gas-phase abstraction pathway from Ta(CH3)3Cl2 + CH3 to Ta(CH3)3Cl + CH3Cl by ωB97X-D3(BJ) → charge on Ta in the first product from Hirshfeld population analysis 0.62 e, C-Cl distance (new bond, second product) 1.77 Å, Mayer bond order of the second product's new carbon–chlorine bond 0.97, partial atomic charge of carbon in the second product (Hirshfeld method) -0.08 e